Q: What does HSE06 ΔSCF on r2SCAN+rVV10 geometries give for a surface Hf atom (bonded to 6 O, and to N of the adsorbate; 3.2 Å below the adsorbate-free surface's top heavy atom) beside intact adsorbed HNEt2 on HfO₂ (amorphous, 6.7 surface OH per nm²) (θ = 0.84 nm⁻²) (remark: its lab check passed, but had no case like this; one small patch, and a learned potential made the glass; its calibration, in a metal, may not carry over; less sure for a transition metal in a compound)?
A: The binding energy Eb of the hafnium 4f7/2 level with respect to the vacuum level of the surface without adsorbates (calibrated to one measured line) is 20.72 eV.